Task: estimate the rev-vdW-DF2 result for an ordered monolayer of the alcohol C12H26O (R-OH → RO* + H*, R = dodecyl, H* on a surface anion) on unpassivated (010) face of β-Ga2O3 (packing density 4.37 molecules/nm², 3 per supercell) (remark: this kind of calculation missed its lab check).
Answer: height of the monolayer's topmost atom above that of the uncoated surface, excluding hydrogen atoms 13.0 Å

Q: What does rev-vdW-DF2 give for an ordered monolayer of the carboxylic acid C11H5F17O2 (R-COOH → RCOO* + H*, R = 1H,1H,2H,2H-perfluorodecyl, H* on a surface anion) on clean wurtzite ZnO(10-10) (packing density 2.39 molecules/nm², 2 per supercell) (remark: this kind of calculation missed its lab check)?
A: The height of the monolayer's topmost atom above that of the uncoated surface, excluding hydrogen atoms is 10.3 Å.